First-principles data

Crystal	Space group	Functional	Remark	Result
Sr2AlGeO6	Fm-3m, no. 225	PBEsol	-	density 5.62 g/cm³; energy above competing phases 62 meV/atom; states at Fermi level 0.42 per eV per atom
HfZrC2	R-3m	r²SCAN	-	density 9.54 g/cm³; energy above competing phases 2 meV/atom; cohesive energy 7.86 eV/atom; states at Fermi level 0.12 per eV per atom
Rb10Ca2O7	C2, no. 5	r²SCAN	-	volume 25.8 Å³/atom
Mn3FeNi6	P4/mmm, no. 123	r²SCAN	-	density 8.07 g/cm³; energy above competing phases 68 meV/atom; cohesive energy 4.39 eV/atom; states at Fermi level 0.93 per eV per atom
ScMgPt	Cmcm, no. 63	r²SCAN	-	formation energy -0.94 eV/atom
Ag6Nb7S13F	P6_3, no. 173	HSE06	-	calculated band gap 0.23 eV
Ag4Mn3O8	R-3m, no. 166	Boltzmann equation in r2SCAN+U	without scattering by spins	ratio of the best direction's lattice thermal conductivity to the worst's at 300 K by the Boltzmann equation in r2SCAN+U 1.35; lattice thermal conductivity in its worst direction at 300 K by the Boltzmann equation in r2SCAN+U 11.82 W/(m K); mean lattice thermal conductivity in r2SCAN+U at 300 K 13.2 W/(m K)
LaYTc2O10	P-4m2, no. 115	r²SCAN	-	formation energy -2.27 eV/atom